DFT results

Q: What does r2SCAN meta-GGA give for Co1 O4 Si1 (space group I-4)?
A: The bulk modulus is 13 GPa.

Task: estimate the r²SCAN+rVV10 result for Cr1 Na1 Rb1 Se2 (space group P2_1/m).
Answer: bulk modulus 27 GPa